Simulation summary

Q: What does r2SCAN meta-GGA give for Ti2HgH [P4/nmm, #129]?
A: The net moment is 0.00 μB per atom.

Q: What does r2SCAN meta-GGA give for PtSO4 (platinum(II) sulfate) [Im-3m, #229]?
A: The net moment is 0.00 μB per atom.

Task: estimate the optB86b-vdW result for PbBi2O4 [P2, #3].
Answer: net moment 0.00 μB per atom

Q: What does r²SCAN+rVV10 give for SrDy3Si4 [Pmn21, #31] (remark: 4f moments left out)?
A: The net moment is 0.00 μB per atom.

Task: estimate the r²SCAN+rVV10 result for SrTh2GeBiSb [P3m1, #156].
Answer: net moment 0.00 μB per atom

Q: What does r2SCAN meta-GGA give for UTaC2 [Pnma]?
A: The net moment is 0.00 μB per atom.

Task: estimate the r2SCAN meta-GGA result for La12Ru36Si23C [P-6m2].
Answer: net moment 0.00 μB per atom

Q: What does r2SCAN meta-GGA give for KHfTi2N4 [R3m, #160]?
A: The net moment is 0.00 μB per atom.